Calculated properties

Q: What does GGA-PBEsol give for Sr₃P₁₄ [P2₁/c, monoclinic] (temperature: 300)?
A: The largest principal value of the PBEsol BTE lattice thermal conductivity tensor at room temperature is 1.09 W/(m K), the average κ_L at room temperature without isotope scattering (PBEsol, phonon BTE) is 0.83 W/(m K), the PBEsol-BTE ratio of four-phonon to total scattering for heat-transporting modes at room temperature is 9.4 %, the thermal-conductivity-weighted median phonon mean free path Λ_50 at room temperature (Boltzmann transport, PBEsol) is 9.9 nm, the κ_lat (a axis, 300 K, PBEsol BTE) is 1.08 W/(m K) and the lattice thermal conductivity along the b axis at room temperature from the Boltzmann transport equation with PBEsol is 0.66 W/(m K).

Task: estimate the r2SCANh result for Tl₂CeCu₂S₄ [C2/m, monoclinic].
Answer: theoretical direct band gap 1.31 eV, density 6.48 g/cm^3 and E_hull (compound itself excluded from the hull) -7 meV atom⁻¹